clean (111) surface of bixbyite Y₂O₃, reaction Y* + 3 HCl(g) + TMEDA(g) → Y vacancy holding 3 H + YCl3(TMEDA)(g) (TMEDA = tetramethylethylenediamine) at a top Y atom (originally bonded to 5 O), A = 1.94 nm² per surface cell by r2SCAN+rVV10 (remark: not checked against measurements) => overall reaction energy per atom removed -2.70 eV
(001) facet of SnF₄, reaction Sn* + 4 F* + 4 SiCl4(g) → Sn vacancy + SnCl4(g) + 4 SiFCl3(g) at a top Sn atom (originally bonded to 6 F), A = 1.65 nm² per surface cell by rev-vdW-DF2//r2SCAN+rVV10 (remark: r2SCAN+rVV10 missed its lab check on which materials etch) => overall reaction energy per atom removed -0.12 eV
crystalline Ga₂O₃ (C2/m), etch reaction 1/2 Ga2O3(s) + 3 HCl(g) + 2 pyridine(g) → GaCl3(py)2(g) + 1.5 H2O(g) (py = pyridine) by RPBE//r2SCAN+rVV10 (remark: only r2SCAN+rVV10 has a lab check's verdict) => overall reaction energy per atom removed -2.11 eV
crystalline CoCl₂ (R-3m), etch reaction CoCl2(s) + 2 H(Me2amd)(g) → Co(Me2amd)2(g) + 2 HCl(g) (Me2amd = N,N'-dimethylacetamidinate) by r2SCAN+rVV10 (remark: another spin state is close in energy) => overall reaction energy per atom removed 2.92 eV
α-AlF₃(011̄2) at the pentacoordinated surface site, reaction Al* + 3 F* + Ga(NMe2)3(g) → Al vacancy + AlF2(NMe2)(g) + GaF(NMe2)2(g) at a top Al atom (originally bonded to 5 F), A = 1.92 nm² per surface cell by ωB97M-V//r2SCAN+rVV10 (remark: r2SCAN+rVV10 missed its lab check on which materials etch) => overall reaction energy per atom removed 5.63 eV
(0001) facet of LaF₃, reaction La* + 3 F* + NH3(g) → La vacancy + LaF3(NH3)(g) at a top La atom (originally bonded to 9 F), A = 1.33 nm² per surface cell by ωB97M-V//r2SCAN+rVV10 (remark: not checked against measurements) => overall reaction energy per atom removed 5.53 eV
a-Al₂O₃ with an areal fluorine density of 7.2×10¹⁴ cm⁻², reaction Al* + 3 F* + C2H6(g) → Al vacancy + AlF2(C2H5)(g) + HF(g) at a top Al atom (originally bonded to 2 O and 2 F), A = 1.11 nm² per surface cell by RPBE//r2SCAN+rVV10 (remark: r2SCAN+rVV10 missed its lab check on which materials etch; one patch of a glass that a learned potential made; the surface is metastable, as it has a lower form) => overall reaction energy per atom removed 3.50 eV
m-ZrO₂(1̄11) fluorinated to 18.0 F per nm², reaction Zr* + 4 F* + 3 SiH4(g) → Zr vacancy + ZrH3F(g) + 3 SiH3F(g) at a top Zr atom (originally bonded to already come out onto the surface, 6.4 Å from its site, and has 6 F), surface: rebuilt, cell area: 1.33 nm² by r2SCAN+rVV10 (remark: this method missed its lab check on which materials etch; the surface has many rebuilt forms, and lower ones may exist; the surface is metastable, as it has a lower form) => overall reaction energy per atom removed 6.16 eV
Cu(111) surface with an adatom, reaction Cu* + 2 HCl(g) + NH3(g) → CuCl2(NH3)(g) + H2(g) at the added Cu atom (originally bonded to 3 Cu), A = 1.37 nm² per surface cell by rev-vdW-DF2//r2SCAN+rVV10 (remark: not checked against measurements) => overall reaction energy per atom removed -0.53 eV
crystalline CuCl₂ (C2/m), etch reaction CuCl2(s) + C2H6(g) → CuCl(C2H5)(g) + HCl(g) by HSE06-D3(BJ)//r2SCAN+rVV10 (remark: only r2SCAN+rVV10 has a lab check's verdict) => overall reaction energy per atom removed 3.46 eV
(101̄4) facet of NiCl₂, reaction Ni* + 2 Cl* + 2 CF3COOH(g) → Ni vacancy + Ni(CF3COO)2(g) + 2 HCl(g) at a top Ni atom (originally bonded to 5 Cl), A = 1.44 nm² per surface cell by HSE06-D3(BJ)//r2SCAN+rVV10 (remark: r2SCAN+rVV10 missed its lab check on which materials etch; another spin state is close in energy) => overall reaction energy per atom removed 3.75 eV
m-HfO₂(1̄11) fluorinated to 18.3 F per nm², reaction Hf* + 4 F* + CF3COOH(g) → Hf vacancy + HfF3(CF3COO)(g) + HF(g) at a top Hf atom (originally bonded to already come out onto the surface, 6.3 Å from its site, and has 6 F), surface: rebuilt, cell area: 1.31 nm² by rev-vdW-DF2//r2SCAN+rVV10 (remark: r2SCAN+rVV10 missed its lab check on which materials etch; the surface has many rebuilt forms, and lower ones may exist; the surface is metastable, as it has a lower form) => overall reaction energy per atom removed 2.56 eV